Calculated properties

compound  space group  system  method  remark  result
hydroxylated monoclinic ZrO2 (001) facet with 7.5 μ-OH groups per nm²  -  surface O atom (bonded to 2 Zr, and to Hf of the adsorbate; 0.7 Å below the adsorbate-free surface's top heavy atom) beside the adsorbed product of the step O-Hf(C5H5)(NMe2)2* + H2O → O-Hf(C5H5)(NMe2)(OH)* + HNMe2 (earlier: HfCp(NMe2)3 binds at O-H and loses NMe2 as HNMe2), adsorption density 0.93 nm⁻²  r²SCAN on r²SCAN+rVV10 geometries  the product may have lower forms  Bader charge of O (ground state) -1.30 e; Bader charge of O (with the core hole, counting its charge) -0.80 e
adsorbed SiBr3 on Si-terminated Mo5Si3(110)  -  -  optB88-vdW//rev-vdW-DF2  the same calculation in rev-vdW-DF2 missed its lab check  formation energy (against HBr(g), SiH4(g) and H2(g)) -3.72 eV
amorphous In-Ga-Zn oxide (In:Ga:Zn = 5:1:6)  -  O atom (bonded to 1 In, 1 Ga and 2 Zn at 2.01 to 2.13 Å), defect-free, quenched sample 5  HSE06 on r²SCAN geometries  such values missed their lab check; a learned potential made the glass  quadrupole coupling C_Q of ¹⁷O -1.88 MHz
monoclinic HfO2  P21/c  Y on Hf's site next to interstitial H, charge +1, spin 1/2, about C1 symmetry, nucleus: O with 3 Hf at 2.05 to 2.14 Å, 2.68 Å from the atom with the most spin  hybrid DFT (HSE06)  -  isotropic ¹⁷O hyperfine coupling a -2.01 MHz; axial ¹⁷O hyperfine coupling b (A∥ = a + 2b) -4.03 MHz; quadrupole coupling eQVzz/h of ¹⁷O -0.56 MHz; field-gradient asymmetry η 0.53; net spin on the atom (in its Voronoi cell) 0.021 electrons; net p spin on the atom (in its PAW sphere) 0.020 electrons
a-InGaZnO (In:Ga:Zn = 3:1:1)  -  In atom (neighbours O at 2.10, 2.12, 2.16, 2.16, 2.18 and 2.59 Å; nearest metal Zn at 2.90 Å; 2.96 Å from the defect) at interstitial H (charge +1; as a hydroxyl; nearest metals Ga at 2.4 Å, Zn at 2.4 Å, Zn at 2.7 Å, In at 3.0 Å and In at 3.2 Å)  HSE06 ΔSCF on r²SCAN geometries  not checked against measurements; a learned potential made the glass; without the cell's charged background, about 0.2 eV higher per unit of positive charge  core-level In 3d binding-energy shift (relative to its element's mean in the defect-free film) -0.19 eV
SiH3SiHSiH3 adsorbate on Ni/Si-terminated NiSi(111) with a preadsorbed iPr-dad density of 0.6 nm⁻²  -  1.54 nm² cell, iPr-dad: 1,4-diisopropyl-1,4-diazabutadiene  optB88-vdW//rev-vdW-DF2  the same calculation in rev-vdW-DF2 missed its lab check on clean surfaces  formation energy (against SiH4(g) and H2(g)) -1.28 eV
InP (F-43m) with Ga on 3.12% of the In sites (6.1×10²⁰ cm⁻³)  -  periodic array of neutral dopants, at the undoped r2SCAN+rVV10 lattice, no spin-orbit coupling  DFT (r2SCAN)  not checked against measurements  band velocity relative to the undoped band's (corrected for the array's band folding, conduction band, at the level that one electron per dopant would reach) 1; spectral weight kept by the unfolded band (conduction band, at the level that one electron per dopant would reach) 99 %; share of the band on Ga (conduction band, at the level that one electron per dopant would reach) 1.9 %; share of the band on the replaced atom before doping (conduction band, at the level that one electron per dopant would reach) 1.9 %
copper  Fm-3m, cubic  pair of substitutional Mn and Ru atoms on the Cu sublattice, supercell of 108 sites, pair distance 3.57 Å, ideal sites 3.57 Å apart, 4 shared host neighbours  DFT (r2SCAN)  -  change in the relaxation volume on pairing 0.0 Å³; largest displacement of a host atom 0.05 Å; Bader charge of Mn 0.74 e; shortest Mn-Cu distance 2.56 Å; displacement of Mn off the lattice site 0.00 Å; Bader charge of Ru -0.26 e
gaseous CrCp(OH)  -  name: (cyclopentadienyl)(hydroxo)chromium  G0W0@ωB97X-D3(BJ)//ωB97X-D3(BJ)  not checked against measurements  binding energy of occupied level 7 (counted from the highest, with levels of like energy grouped) 10.9 eV; binding energy of occupied level 8 (counted from the highest, with levels of like energy grouped) 11.6 eV; binding energy of occupied level 9 (counted from the highest, with levels of like energy grouped) 13.3 eV; binding energy of occupied level 10 (counted from the highest, with levels of like energy grouped) 13.6 eV; binding energy of occupied level 11 (counted from the highest, with levels of like energy grouped) 14.0 eV; binding energy of occupied level 12 (counted from the highest, with levels of like energy grouped) 15.5 eV
HfSiO4  I41/amd  Si on Hf's site next to Si on Hf's site, charge +1, spin 1/2, about C1 symmetry, nucleus: O with 1 Si at 1.70 Å and 1 Hf at 2.35 Å, with the most spin  hybrid DFT (HSE06)  -  isotropic ¹⁷O hyperfine coupling a -41.0 MHz; axial ¹⁷O hyperfine coupling b (A∥ = a + 2b) -131 MHz; quadrupole coupling eQVzz/h of ¹⁷O -14.8 MHz; field-gradient asymmetry η 0.35; net spin on the atom (in its Voronoi cell) 0.886 electrons; net s spin on the atom (in its PAW sphere) 0.012 electrons
an O vacancy with 2 N in place of 2 O beside it near the interface of amorphous Al2O3 on amorphous InGaZn4O7  -  0.1 Å into the amorphous Al2O3 from interface 1  DFT (r2SCAN)  one site in one model; a metastable level in HSE06; the glass itself may hold the carrier; involves a charge at which two N have bonded as N2 or its anion; the defect moves or rebonds away from this site; includes a wider rearrangement of the stack; the same calculation in HSE06 missed its lab check  transition level above valence band of amorphous InGaZn4O7 (+3/+2) 1.14 eV
(101) face of α-cristobalite (SiO2) bearing 4.9 single silanols (≡Si–OH) per square nanometre  -  reaction Ge-O-H* + TiCl4 → Ge-O-TiCl3* + HCl (next cycle's ligand exchange; following O-H* + GeCl4 → O-GeCl3* + HCl and then O-GeCl3* + H2O → O-GeCl2(OH)* + HCl and then O-GeCl2(OH)* + H2O → O-GeCl(OH)2* + HCl and then O-GeCl(OH)2* + H2O → O-Ge(OH)3* + HCl; the grafted Ge is bonded to one O of the surface), periodic cell with a 1.63 nm² cross section  transition-state theory on HSE06-D3(BJ)//r²SCAN+rVV10 with a CCSD(T) cluster correction  r2SCAN+rVV10 missed its lab check on barriers  log10 of the rate constant of crossing the barrier in s⁻¹ (from the adsorbed state, 300 °C) 6.9; log10 of the rate constant of crossing the barrier in s⁻¹ (from the adsorbed state, 400 °C) 7.9
CH4 adsorbed on a silicon-terminated NbSi2(10-12) slab precovered with 3.9 chlorine atoms per nm²  -  simulation cell of 1.53 nm² in the surface plane  rev-vdW-DF2  -  C-H bond length within the adsorbate 1.10 Å
hexagonal La2O3  P-3m1  C on La's site, net spin 1 μB at charge -2 and 2 μB at charge -3, in a metastable form at charge -2  HISS  one charge is never the lowest (negative U); the same atoms are lower as another defect; such values missed their lab check  relaxation energy (charge -2, from the geometry of charge -3) 1.40 eV; relaxation energy (charge -3, from the geometry of charge -2) 1.31 eV
P42/nmc tetragonal ZrO2 containing 3.12% strontium and 6.25% niobium on the metal sites  -  relaxed lattice parameters and positions (zero stress), one Zr29Nb2SrO64 SQS, no configurational averaging  DFT (LDA)  not checked against measurements  mean optical permittivity 5.61
molybdenum phosphide  P-6m2, hexagonal  nitrogen diffusing interstitially, highest TS for 3D diffusion, N coordination: 1 P + 1 Mo, off-lattice host P  DFT (r2SCAN)  rough, from a coarse k-mesh  relaxation volume 10.7 Å³
P_W in a-W64B20N16  -  averaged over sites  RPBE on r²SCAN geometries  not checked against measurements; a learned potential made the glass; some hops don't start from their lowest state; sites were chosen for an easy hop of the host's atom  barrier to hop into a neighbouring W vacancy 0.36 eV
product complex of the gas-phase ligand exchange BHCl2 + BH3 → BH2Cl + BH2Cl  -  total electron spin 0  ωB97M-V//ωB97X-D3(BJ)  not checked against measurements  enthalpy at 298 K relative to the separated reactants -92.0 kJ/mol
clean Al0.25Ga0.75N(0001) with N adatoms  -  reaction 2 N (adatoms) → N2(g) (desorption of a group V dimer) at two adatoms in neighbouring hollows (bare N and bare N), not counting the cost of moving one adatom there from the 2×2 pattern, 1.04 nm² cell  rev-vdW-DF2//r²SCAN+rVV10  not checked against measurements; a higher saddle may lie on the way; a spin crossing wasn't calculated; its electronic state is in doubt; one random arrangement of the alloy  activation barrier 2.27 eV
uncovered (111) face of rhodium  -  surface Rh atom (bonded to 9 Rh, and to Mo of the adsorbate; level with the adsorbate-free surface's top heavy atom) beside the adsorbed product of the step MoOCl4 → MoOCl3* + Cl*, adsorption density 1.01 nm⁻²  r²SCAN+rVV10  the product may have lower forms  shortest bond length Rh-Rh 2.61 Å; longest bond length Rh-Rh 2.78 Å; bond length Rh-Mo (to the adsorbate) 2.38 Å
diamond cubic silicon  Fd-3m, cubic  Te_{Si}-Bi_{Si} pair, charge 0, spin 1/2, about C3v symmetry, nucleus: Si with 4 Si at 2.36 Å, 4.48 Å from the atom with the most spin, mean of 3 alike, the lower in isotropic coupling's size of 2 such  r²SCAN on HSE06 geometries  probably depends on the cell's size  net spin on the atom (in its Voronoi cell) 0.002 electrons
zincblende gallium phosphide  -  H_{i}-Zn_{Ga} pair, charge state -1, total spin 1/2, point group approx. Cs  DD-PBE0 on HSE06 geometries  this charge is never the stable one  net spin on all the Ga atoms 0.41 electrons; net spin on all the H atoms 0.20 electrons; net spin on all the P atoms 0.36 electrons; net spin on all the Zn atoms 0.03 electrons
beta-gallium oxide  -  Li_{Ga}-Fe_{Ga} pair, charge -2, spin 5/2, on the Ga site with 6 O at a mean 2.00 Å and the Ga site with 6 O at a mean 2.00 Å, about C1 symmetry, nucleus: Fe with 6 O at 1.86 to 2.24 Å, part of the defect and with the most spin  r²SCAN on HSE06 geometries  -  net spin on the atom (in its Voronoi cell) 4.165 electrons
Ti(C6H6)2 on Ti-covered, Si-terminated TiSi2(111) (C54 phase, Ti coverage 17.6 nm⁻²)  -  simulation cell of 1.82 nm² in the surface plane  rev-vdW-DF2  it may split as it lands  net Bader charge on the adsorbate -2.51 e; work function change on adsorption -0.26 eV; highest harmonic wavenumber of the adsorbate 3098 cm-1